r²SCAN run on cubic LiAgPtSn (No. 216) finished: ΔEf = -0.4 eV/atom